| Compound | Symmetry | System | Functional | Electron work function [eV] |
|---|---|---|---|---|
| MgSc3Pd2 | - | thin film exposing the (110) face, thickness t ≈ 12 Å | GGA-PBEsol | 3.67 |
| La3Bi7 | Cmmm | (1 0 0) slab, 9.7 Å thin film | HSE06 hybrid DFT | 4.06 |
| MgNi4As2 | P4_2/mnm | (0 0 1) slab, 9.1 Å thin film | HSE06 hybrid DFT | 4.79 |
| HfNb2Ga2 | P4/mbm | (1 0 0) slab, 7.0 Å thin film | GGA-PBEsol | 4.07 |
| CuPtSb | F-43m | (110) surface, 12.9 Å film | r2SCAN+SOC | 4.82 |
| NbCrTe5 | P2_1/m | (1 0 0) slab, 8.8 Å thin film | GGA-PBEsol | 4.86 |
| HfB | Cmcm | (001) surface, 6.4 Å film | GGA-PBEsol | 3.37 |
| VMo2CrN4 | P3m1 | (11-20) slab, 5.5 Å thin film | r2SCAN+rVV10 | 4.16 |